Calculated properties

crystal; symmetry; case; functional; remark; result
Sr₂ZnIn₂; No. 12; point defect Mg_Zn, 1 in 6; HSE; doubtful: it includes the strain energy of another functional's geometry; substitution energy 0.17 eV
ScInN2; P3m1; (11-20) surface, 8.9 Å film; r2SCAN+D3(BJ)-ATM; -; calculated band gap 1.33 eV